First-principles data

r2SCAN run on Na2SnSe2S (space group C2/m), (111) surface finished: surface energy σ = 0.3 J/m2
r2SCAN run on Eu4ZrN4 (space group R-3m), (0001) surface finished: surface energy σ = 0.4 J/m2
r2SCAN run on Rh4U3P4 (space group Immm), (0 0 1) slab finished: surface energy σ = 1.4 J/m2
r²SCAN+rVV10 run on Fe2Ti2TeSe (space group P-4m2), (112) surface, no spin finished: surface energy σ = 1.8 J/m2
r2SCAN run on Ba4GeO (space group Cmcm), (1 0 0) slab finished: surface energy σ = 0.2 J/m2
r2SCAN run on Be17Mg2 (space group R-3m), (10-11) slab finished: surface energy σ = 1.7 J/m2
r²SCAN+rVV10 run on AuFr2 (space group P-3m1), (01-12) slab finished: surface energy σ = 0.1 J/m2
r²SCAN+U+rVV10 run on Cu2O (space group Pn-3m), (1 1 1) slab finished: surface energy σ = 1.0 J/m2
r²SCAN+rVV10 run on InLa4CsTe4 (space group P2/m), (1 0 -2) slab finished: surface energy σ = 0.5 J/m2
r2SCAN run on PaThN2 (space group P4/mmm), (1 0 0) slab finished: surface energy σ = 1.8 J/m2
r2SCAN run on GaMg2CuSe4 (space group I-42m), (2 1 1) slab finished: surface energy σ = 0.6 J/m2
r2SCAN run on Ir6RuLa12 (space group R-3), (11-20) slab finished: surface energy σ = 0.8 J/m2